| Formula | Symmetry | System | Theory | Remark | Result |
|---|---|---|---|---|---|
| Mg<sub>5</sub>Pd<sub>2</sub>Cu | No. 55 | aluminum dopant on a magnesium site (Al<sub>Mg</sub>) (13-fold site), 1 in 20 | r²SCAN | - | energy of substitution -0.4 eV |
| Sc<sub>5</sub>ZrRu<sub>6</sub> | No. 12 | tantalum dopant on a scandium site (Ta<sub>Sc</sub>) (site 3 of 3), 1 in 10 | PBEsol | - | density of states within about 0.4 eV of the Fermi energy 0.699 states/eV per atom |
| Fe<sub>3</sub>AlGe | - | (10-11) slab, about 8 Å thick (on the ordered crystal's own axes), with Ga for the outermost Al | PBEsol | - | density of states within about 0.2 eV of the Fermi energy 0.773 states/eV per atom; electron spin polarization in an energy window around E<sub>F</sub> -25.49 %; largest on-site spin moment 2.135 Bohr magnetons |
| In3PAs2 | Imm2 | (100) surface, 4.3 Å film | vdW-DF-C09 | - | ionisation energy 5.2 eV |
| CoAu<sub>2</sub>Cu<sub>3</sub>Sn<sub>6</sub> | No. 156 | zinc dopant on a copper site (Zn<sub>Cu</sub>) (next to 1 Co, 1 Cu and 6 Sn), 1 in 9 | PBEsol | - | density of states within about 0.4 eV of the Fermi energy 0.438 states/eV per atom |
| MgZrRh | Pnma | - | r²SCAN | - | density of states within about 0.4 eV of the Fermi energy 0.583 states/eV per atom |
| η-carbide-type Ti<sub>4</sub>Cu<sub>2</sub>O | - | cobalt dopant on a copper site (Co<sub>Cu</sub>), 1 in 8 | HSE06 | - | energy of substitution -0.5 eV |
| Mg<sub>6</sub>SiO<sub>8</sub> | No. 225 | - | PBE0 | - | computed largest E<sub>g</sub> near the Fermi energy 7.593 eV; computed highest occupied to lowest unoccupied eigenvalue gap 7.593 eV |
| Mg3Y3IrPt2 | P-62m | (10-10) surface, 18.9 Å film | PBEsol | - | work function φ 3.2 eV |
| Sc<sub>2</sub>PdCuAl<sub>4</sub> | No. 38 | (010) surface, 10.3 Å film | r2SCAN+rVV10 | - | work function φ 4.3 eV |
| LaCoIrGe<sub>2</sub> | No. 119 | - | r²SCAN | - | length of lattice vector a 4.111 Å; c-axis lattice parameter 10.63 Å |
| AuCu<sub>2</sub> | No. 141 | (001) surface, 11.5 Å film | v2-sregTM | - | work function φ 4.9 eV |
| Ca<sub>2</sub>PtAu | No. 11 | - | SevenNet-l3i5 (machine-learned potential) | - | Voigt–Reuss–Hill shear modulus 20.58 GPa; isotropic Young's modulus in the Voigt–Reuss–Hill (VRH) scheme 54.87 GPa; Poisson's ratio from the Hill-averaged bulk and shear moduli 0.333; aggregate compressional wave velocity V<sub>P</sub> 3.201 km/s; S-wave velocity of the polycrystalline material 1.601 km/s; Θ<sub>D</sub> (elastic) 184.3 K |
| Heusler Co2MnGa | Fm-3m | (110) surface, 6.0 Å film | PBEsol | - | density of states within about 0.2 eV of the Fermi energy 0.961 states/eV per atom; electron spin polarization in an energy window around E<sub>F</sub> 5.86 %; largest on-site spin moment 3.201 Bohr magnetons |
| Y<sub>8</sub>GaAl<sub>2</sub> | No. 2 | neutral gallium-on-aluminum antisite (Ga<sub>Al</sub>), 33-atom cell, from the pure elements | HSE06 | doubtful: it includes the strain energy of another functional's geometry | ΔE<sub>f</sub> -0.4 eV |
| Cs<sub>2</sub>SeCl<sub>6</sub> | No. 225 | (110) surface, 7.3 Å film | optB88-vdW | doubtful: it includes the strain energy of another functional's geometry | surface energy γ 0.3 J m⁻² |